crystal & space group & theory & result \\
\hline
ZrFeCoSi₂ & I4̄m2, #119 & r2SCAN & worst-axis ρ0λ 16.5 ×10⁻¹⁶ Ω m² \\
Ba3Rh2Bi4 & C2/m & r2SCAN+rVV10 & worst-axis ρ0λ 142 ×10⁻¹⁶ Ω m² \\
HfNi₂Cu & I4/mmm, #139 & r2SCAN & worst-axis ρ0λ 14.2 ×10⁻¹⁶ Ω m² \\
Ba5Sn4 & C2/m & r2SCAN & worst-axis ρ0λ 293 ×10⁻¹⁶ Ω m² \\
La₆GeAs₃P₂ & C2/m, #12 & r2SCAN+rVV10 & worst-axis ρ0λ 49.6 ×10⁻¹⁶ Ω m² \\
Y6AsO12 & R-3 & r2SCAN & worst-axis ρ0λ 123 ×10⁻¹⁶ Ω m²; degree of spin polarization of the current -100 % \\
Ti₃FeRu₄ & P4/mmm, #123 & r2SCAN & worst-axis ρ0λ 17.9 ×10⁻¹⁶ Ω m²; degree of spin polarization of the current 5 % \\
ScZn₁₁Al & C2/m, #12 & r2SCAN & worst-axis ρ0λ 18.2 ×10⁻¹⁶ Ω m² \\